Simulation summary

We ran r²SCAN on a Zn atom (bonded to 4 O; 3.28 Å from the defect) at interstitial H (charge +1; as a hydroxyl; nearest metals Ga at 2.4 Å, Zn at 2.5 Å, Zn at 2.6 Å, Ga at 2.8 Å and Zn at 3.1 Å) in amorphous Ga-Zn oxide (Ga:Zn = 1:2) (remark: such values missed their lab check; a learned potential made the glass) and found that its electric quadrupole interaction constant C_Q(⁶⁷Zn) is 28.4 MHz and its quadrupole asymmetry parameter η is 0.41.
We ran rev-vdW-DF2 on r2SCAN+rVV10 geometries on the reaction Al-O + H2O → Al-OH + H-O of one molecule with one Al-O bond in amorphous Al2SiO5 (lowest found in a search over such bonds) (remark: the same calculation in r2SCAN+rVV10 missed its lab check on reaction energies; a learned potential made the glass; the search is unsure in glasses with a metal; the attacked bond doesn't fully break) and found that its reaction energy relative to the gas-phase molecule and the pristine glass (negative = exothermic) is -1.64 eV.
When the gas-phase reaction RuO4 + SiH(OSiH3)3 → RuH(O)3(OSi(OSiH3)3) (second reactant: a molecular model of a hydride; surface modeled: silica) is calculated with ωB97M-V//ωB97X-D3(BJ) (remark: not checked against measurements; a species has a lower, rearranged form), the heat of reaction ΔH at 298 K is -61.2 kJ mol⁻¹, the Gibbs free energy of reaction at 100 °C and 1 bar is -4.0 kJ mol⁻¹, the Gibbs free energy of reaction at 200 °C and 1 bar is 12.2 kJ mol⁻¹, the Gibbs free energy of reaction at 300 °C and 1 bar is 28.3 kJ mol⁻¹ and the Gibbs free energy of reaction at 400 °C and 1 bar is 44.3 kJ mol⁻¹.
We ran r2SCAN-D4//ωB97X-D3(BJ) on e + Bi(OH)3 → OH + Bi(OH)2+ + 2e (dissociative ionization, gas phase) (remark: not checked against measurements) and found that its thermodynamic threshold (T = 0 K) is 10.84 eV.
When two-step thermal ALD of IrSi on the Si termination of IrSi(011) (axis convention b < a < c) with the IrH(PF3)4 half-cycle followed by the Si2H6 half-cycle (doses: 10 Pa for 2 s then 100 Pa for 10 s, with 5 s purges) is calculated with a mean-field microkinetic model on r2SCAN+rVV10//rev-vdW-DF2 (worse than guessing on published processes) (remark: this model missed its lab check; growth from the precursor alone may be false; saturation is unsure, as dense layers rebuild the surface; no growth of IrSi, with solid SiP favoured; that may be false, as this functional puts deposition too far uphill; not yet steady), the net growth per cycle of iridium at a deposition temperature of 200 °C is 0.00 atoms/nm², the net growth per cycle of silicon at a deposition temperature of 200 °C is 0.00 atoms/nm², the net growth per cycle of iridium at a deposition temperature of 400 °C is 0.0085 atoms/nm² and the net growth per cycle of silicon at a deposition temperature of 400 °C is 0.014 atoms/nm².
We ran r2SCAN+rVV10 on a free-standing (112) film of 8 cation layers cut from tetragonal (P42/nmc) Hf0.5Zr0.5O2 (indexed on a 3.6 × 3.6 × 5.2 Å cell, Hf and Zr in alternate planes, with 1 HF taken up on each face per 37 Å² cell) (remark: not checked against measurements; it may have no barrier to the lower form; sensitive to the arrangement of H; only metastable) and found that its layer-averaged bond length for cation layer 7 (layer 1 at the face with the higher vacuum level) is 2.108 Å and its layer-averaged bond length for cation layer 8 (layer 1 at the face with the higher vacuum level) is 2.074 Å.
When the wet chemical oxidation of the Si-Si bond of Si(SiH3)2(OH)-SiH3 (Si cluster model) with aqueous HOCl (3 further explicit waters, etchant at 1 mol/L, an alternative to the lowest path found, multistep oxidation) is calculated with LC-ωPBE-D3(BJ)/SMD//B3LYP-D4 (remark: this method missed its lab check), the ΔG‡ at 25 °C (maximum rise in G from the reactants or any prior minimum) is 94.9 kJ mol⁻¹.
We ran r2SCAN-D4/SMD//B3LYP-D4 on the aqueous oxidation of the Si-Si bond of Si(SiH3)2(OH)-SiH3 (a cluster model of silicon) by HO2⁻ (6 further explicit waters, etchant at 1 mol/L, multistep oxidation) (remark: this method missed its lab check; the change with temperature is unreliable) and found that its log10 of the Eyring rate constant per bond (s⁻¹) at 80 °C and 1 M etchant is 7.0.
We ran r2SCAN ΔSCF on HSE06 geometries on a Si atom (bonded to 1 H at 1.74 Å and 4 C at 1.90 to 2.00 Å; bonded to the added H; 3.1 Å into the 4H-SiC from the interface at the Si face (0001) of 4H-SiC) at interstitial H (charge -1; 2.5 Å into the 4H-SiC from the interface at the Si face (0001) of 4H-SiC) in a stack of 4H-SiC with a nitrided SiO2 dielectric on its polar faces (remark: atoms' shifts narrowly missed their lab check; one small model of the interface; the frozen core made Si's shifts 12% too large in test molecules) and found that its shift in the silicon 2p core-electron binding energy from its mean inside the pristine 4H-SiC is -0.40 eV.
We ran r²SCAN on one impact of a neutral 5 eV Ar atom on graphite(0001) (incident at 60° from the normal, on a line that passes 1.74 Å from C at the top and 1.03 Å from C at the top, slab at 0 K, at the moment of the greatest force on the projectile) (remark: not checked against measurements; one trajectory, not a mean) and found that its potential energy referenced to the undisturbed surface and a distant projectile is 0.94 eV.
When the gas-phase ion-pair formation e⁻ + BH3(SMe2) → BH2(SMe2)⁺ + H⁻ + e⁻ is calculated with PBE0-D3(BJ)//ωB97X-D3(BJ) (remark: not checked against measurements), the thermodynamic threshold (T = 0 K) is 9.23 eV.
We ran LDA on antipolar orthorhombic (Pbca) HfO2 with Sc on 3.12% of the cation sites and Nb on 3.12% of the cation sites (stress-free, one quasi-random Hf30ScNbO64 cell) (remark: not checked against measurements) and found that its energy relative to the polar orthorhombic Pca2_1 phase is -18.4 meV per formula unit.
When gaseous VBr2⁺ (cation of: vanadium dibromide) is calculated with ωB97M-V//ωB97X-D3(BJ), the ground state multiplicity M is 3.
We ran r2SCAN+rVV10 on imidazole adsorbed on bare β-Mo2N(001) (coverage 0.69 per nm², intact) (remark: the surface is metastable, as it has a lower form) and found that its shortest bond length between an N atom of the adsorbate and an Mo atom of the surface is 2.14 Å, its shortest bond length between an C atom of the adsorbate and an Mo atom of the surface is 2.25 Å, its shortest bond length between an H atom of the adsorbate and an Mo atom of the surface is 2.07 Å, its largest-magnitude change in C-N bond length on adsorption (signed) is 0.091 Å, its largest C-C bond length change upon adsorption is 0.080 Å and its largest-magnitude change in C-H bond length on adsorption (signed) is 0.063 Å.
When Fe on Si's site in diamond cubic Si (Fd-3m) (net spin 4 μB at charge 0 and 5 μB at charge -1) is calculated with r2SCAN + one-dimensional multiphonon theory with HSE06 coupling (remark: the spin is unsure; other routes probably dominate; such values missed their lab check badly, and real capture can be far faster), the direct multiphonon electron capture cross-section at 300 K, charge state 0 is 5.8e-20 cm².
We ran CCSD(T)//PBE0-D3(BJ) on the gas-phase reaction GaBr3(CO) → GaBr3 + CO and found that its reaction enthalpy for bond cleavage at 298 K is 23.1 kJ mol⁻¹.
We ran GGA-PBEsol on a single Ir adatom on Ir(111) with 3% in-plane biaxial tension (remark: not checked against measurements) and found that its lowest hopping diffusion barrier is 0.763 eV.
When Nb-doped ZnO (P63mc, 2.08% of Zn sites substituted, 8.8×10²⁰ cm⁻³) (periodic array of neutral dopants, at the undoped r2SCAN lattice, site symmetry m, no spin-orbit coupling) is calculated with LAK on r2SCAN geometries (remark: the same calculation in HSE06 missed its lab check; another form is close in energy, and other methods may prefer it), the optical (conductivity) effective mass of electrons is 0.533 m_e and the plasma energy Ep without background dielectric screening is 2.14 eV.
We ran r2SCAN+rVV10 on tetrakis(dimethylamido)hafnium adsorbed on a full inhibitor layer of chlorotrimethylsilane (bound by SiMe3Cl → SiC3H8Cl* + ½ H2; 1.9 per nm²), less one molecule per cell, on bare Ru(0001) surface (1.57 nm² cell) (remark: not checked against measurements; includes a rearrangement of the surface; the inhibitors move aside, over an unknown barrier; the reference layer relaxed to a lower form) and found that its molecular ΔE_ads (negative for binding) is -2.47 eV.
We ran RPBE at r2SCAN's lattice on the Si–vacancy complex (Si_Y–Va_Y) in bixbyite Y2O3 (charge -2, C1 symmetry, local vibrational mode: the highest of 4, mainly a stretch of O-Si) (remark: its lab check passed, but had no case like this) and found that its mode frequency (harmonic) is 845 cm⁻¹.
We ran ωB97M-V//r2SCAN+rVV10 on H2O adsorbed on hydroxylated m-HfO2(-111), 2.3 terminal + 2.3 bridging OH nm⁻² (coverage 0.76 per nm², intact) (remark: not checked against measurements) and found that its E_ads (negative for stable adsorption) is -1.38 eV.
We ran a collision-limit estimate on PBE0-D3(BJ) on the gas-phase reaction Ni(dmap)2 → Ni(dmap) + dmap (dmap: 1-dimethylamino-2-propoxo) (remark: not checked against measurements; a ground state's spin is unsure) and found that its log₁₀ of the upper-bound high-pressure-limit rate coefficient in s⁻¹ at 200 °C is -22.8, its log₁₀ of the upper-bound high-pressure-limit rate coefficient in s⁻¹ at 300 °C is -14.9 and its log₁₀ of the upper-bound high-pressure-limit rate coefficient in s⁻¹ at 400 °C is -9.3.
When interstitial O next to interstitial O in bixbyite In2O3 (Ia-3) (charge +1, spin 1/2, about C1 symmetry, nucleus: In with 6 O at 2.08 to 2.23 Å, 3.13 Å from the atom with the most spin) is calculated with DD-PBE0 on HSE06 geometries, the indium-115 quadrupole coupling constant eQV_zz/h is 153 MHz and the Voronoi spin population of the atom is 0.001 electrons.
When an In atom (bonded to 5 O; 3.06 Å from the defect) at interstitial H (charge +1; as a hydroxyl; nearest metals In at 2.6 Å, Zn at 2.7 Å, In at 2.8 Å, Ga at 3.0 Å and In at 3.1 Å) in a-InGaZnO4 at a low density of 5.53 g/cm³ is calculated with HSE06 on r2SCAN geometries (remark: such values missed their lab check, which had only other elements; a learned potential made the glass), the indium-115 quadrupolar coupling C_Q is -245 MHz.
When the Σ21 (4-21)[11-2] symmetric tilt grain boundary in rock-salt TaC is calculated with RPBE (remark: not checked against measurements), the interfacial work of separation is 2.74 J/m².
When N in place of O at the 180° domain wall on (100) in polar orthorhombic (Pca21) HfO2 (with the tetragonal pattern kept and the polar layers in register, charge -1, defect at (0.25, 0.25, 0.25) of the non-polar parent's cell, 4-fold O site, one defect per 51 Å² of wall) is calculated with LDA on r2SCAN+rVV10 geometries (remark: not checked against measurements; the fixed cell favours places midway through a step; uncorrected for its images' field, which can attract the wall), the defect–domain-wall binding energy (positive = attractive) is 0.099 eV.
When one impact of a neutral 25 eV He atom on bare W(100) surface (incident along the normal, on a line that passes 1.29 Å from W at the top and 1.64 Å from W at the top, slab at 0 K, depths below the host's highest atom, negative above it) is calculated with r2SCAN molecular dynamics (remark: one trajectory, not a mean), the projectile–nearest-atom separation at 0.4 fs is 3.52 Å, the projectile–nearest-atom separation at 2.3 fs is 2.92 Å, the projectile–nearest-atom separation at 4.1 fs is 2.36 Å, the projectile–nearest-atom separation at 6 fs is 1.85 Å, the projectile–nearest-atom separation at 8 fs is 1.46 Å and the projectile–nearest-atom separation at 10.2 fs is 1.39 Å.
We ran CCSD(T)//PBE0-D3(BJ) on the gas-phase reaction Mg(EtCp)2 + HF → Mg(EtCp)F + EtCpH (remark: not checked against measurements; the reactants first form a complex; the barrier from the reactants' complex may be much higher) and found that its one-step activation enthalpy at 298 K relative to the separated reactants is -21.6 kJ mol⁻¹.
We ran ωB97M-V without VV10//ωB97X-D3(BJ) on gaseous GeHEt3 (name: triethylgermane) and found that its dipole moment is 0.55 D.
When the GaH2⁺ + Cl + 2e⁻ channel in electron ionization of gaseous GaH2Cl is calculated with r2SCAN-D4//ωB97X-D3(BJ) (remark: not checked against measurements), the thermodynamic threshold (T = 0 K) is 11.70 eV.
When a pair of neutral Al and I atoms in vacuum (lowest electronic state found, relative to the separate atoms) is calculated with scalar-relativistic MP2 (remark: not checked against measurements), the interaction energy at a separation of 0.7 Å is 476.0 eV, the interaction energy at a separation of 0.8 Å is 293.0 eV, the interaction energy at a separation of 0.9 Å is 185.2 eV, the interaction energy at a separation of 1 Å is 121.5 eV, the interaction energy at a separation of 1.1 Å is 82.32 eV and the interaction energy at a separation of 1.2 Å is 56.81 eV.
When an In atom (neighbours O at 2.08, 2.12, 2.14, 2.18, 2.38 and 2.49 Å; nearest metal Ga at 3.06 Å; 2.59 Å from the defect) at interstitial H (charge +1; as a hydroxyl; nearest metals Zn at 2.6 Å, In at 2.6 Å, In at 2.6 Å, Zn at 3.0 Å and Ga at 3.0 Å) in non-crystalline In–Ga–Zn oxide with [In]:[Ga]:[Zn] = 2:1:1 is calculated with LAK ΔSCF on r2SCAN geometries (remark: not checked against measurements; a learned potential made the glass; without the cell's charged background, about 0.2 eV higher per unit of positive charge), the In 3d XPS binding energy shift vs. the mean over In atoms in the defect-free film is 0.00 eV.